compound	space group	functional	result	experiment
Ta$_4$CN$_3$	No. 187	DFT-r2SCAN	energy of formation -1.1 eV/atom	-
CsAu$_3$	No. 166	DFT-r2SCAN	width of the hyperbolic range of photon energy 1.21 eV; chroma C* 3; lightness L* 74; redness a* 3; yellowness b* 1; least plasma energy over polarisations 2.17 eV	-
AlN	I-43d	DFT-HSE06	calculated band gap 4.0 eV	AlN (adamantine, P63mc): band gap = 6.2 eV (300 K)
Lu$_3$Sc$_4$MgIr$_8$	No. 221	DFT-PBEsol	phonon-limited resistivity at 300 K along the best direction, with spin-orbit coupling 3.31 μΩ cm; ratio of the highest to the lowest resistivity by direction, with spin-orbit coupling 1.00; phonon-limited resistivity at 77 K by Ziman's formula, with spin-orbit coupling 0.57 μΩ cm; rise of the phonon-limited resistivity with temperature at 300 K, with spin-orbit coupling 0.360 % per K; Drude lifetime of the electrons at 300 K, with spin-orbit coupling 81.3 fs; plasma energy in PBEsol, with spin-orbit coupling 4.26 eV	-
Y2TiS5	Pbam	rev-vdW-DF2	net moment 0.0 μB/atom	-
La$_2$Rh$_3$Al$_9$	No. 63	DFT-r2SCAN	density 5.62 g/cm³; energy above competing phases -38 meV/atom; cohesive energy 4.87 eV/atom; states at Fermi level 0.39 per eV per atom	-
CsBaBi	No. 62	DFT-r2SCAN	volume 51 Å³/atom	-
BaSr$_2$SbN	No. 194	DFT-r2SCAN	energy of formation -1.1 eV/atom	-